[hybrid DFT (HSE06)] monoclinic ZrO2 (P21/c), Au on Zr's site, charge -2, spin 1/2, about C1 symmetry, nucleus: Zr with 7 O at 2.07 to 2.30 Å, 3.05 Å from the atom with the most spin (remark: hardly checked against measurements for such a metal; the isotropic part is numerically unsure by about 3 MHz; the isotropic part lacks core polarization): zirconium-91 principal hyperfine coupling (smallest in magnitude) = 3.04 MHz, intermediate-magnitude principal value of the ⁹¹Zr hyperfine tensor = 3.51 MHz, largest-magnitude principal value of the ⁹¹Zr hyperfine tensor = 3.96 MHz